First-principles data

Ir₂TiGa (space group Fm3̄m) | TM | calculated band gap Eg: 0.00 eV
CO₂ (space group P4₂/mnm), pressurized to 1 GPa | r2SCAN+D4 | calculated band gap Eg: 7.19 eV
NbMo₃SSe₇ (space group P3m1), under biaxial strain of -1.6% in the (0001) plane | r2SCAN+rVV10 | calculated band gap Eg: 0.00 eV
Cr6SnSi (space group P-3) | HSEsol | calculated band gap Eg: 0.00 eV
Al₄GaN₄As (space group I4̄m2), uniaxially strained by +1.5% along [001] | DFT-HSE06 | calculated band gap Eg: 0.00 eV
ordered Al₀.₂₅Ga₀.₇₅P (space group P3m1) | DD-RSH-CAM | calculated band gap Eg: 2.21 eV
BaAgAlF₆ (space group P312) | DFT-HSE06 | calculated band gap Eg: 5.09 eV
Ca₂ZnNSb (space group P2₁/m), ε_biax = +1% in the (100) plane, all other strains zero | SCAN0 | calculated band gap Eg: 1.75 eV
MnTaMoIr (space group F4̄3m) | DFT-r2SCAN (remark: doubtful) | calculated band gap Eg: 0.00 eV
Ag₂HgSiS₄ (space group Pmn2₁) | evGW0@r2SCAN | calculated band gap Eg: 1.69 eV
HfVSe4 (space group P21/m), spins alternating (010) planes | rev-vdW-DF2 | calculated band gap Eg: 0.00 eV
wadsleyite (Mg₂SiO₄) (space group Imma) | optB88-vdW | calculated band gap Eg: 4.94 eV [observed: Mg2SiO4 (forsterite, Pnma): band gap = 8.7 eV (300 K, normal-incidence specular reflectance)]
C₄H₇BrINS₂ (space group Cc) | r2SCAN+D3(BJ) | calculated band gap Eg: 2.68 eV
Au₈InSn₂ (space group C2/m) | DFT-HSE06 | calculated band gap Eg: 0.00 eV
In₂SnGeGa₂Te₆ (space group Amm2) | DFT-PBEsol | calculated band gap Eg: 0.00 eV
C₂F₃N (space group P2₁/c), pressurized to 1.5 GPa | rVV10 | calculated band gap Eg: 6.53 eV
TiV₂Co (space group Immm) | DFT-HSE06 | calculated band gap Eg: 0.00 eV
Ti2RuNiP2 (space group I-42d) | vdW-DF3-opt1 | calculated band gap Eg: 0.51 eV
Cd2Zn3Se5 (space group I-4m2), +2.4% biaxial strain in the (001) plane | RS-DDH | calculated band gap Eg: 1.80 eV
YLuIn₂Al₄ (space group P4/mmm) | LDA+U | calculated band gap Eg: 0.00 eV
C₁₀H₂CuF₁₂O₄ (space group P1̄), pressurized to 2 GPa | HSE06+D3(BJ) | calculated band gap Eg: 3.74 eV
Ta3Nb2Rh (space group P4/mmm), +1.5% biaxial strain in the (001) plane, other dimensions held | DFT-r2SCAN | calculated band gap Eg: 0.00 eV
Cs₂KHS₂O₈ (space group C2/m), using the Cs₂KHSe₂O₈ cell parameters | DD-r2SCANH+SOC | calculated band gap Eg: 9.72 eV
LiCd₂InSe₄ (space group I4̄2m), under biaxial strain of -1.5% in the (001) plane | DFT-r2SCAN | calculated band gap Eg: 1.61 eV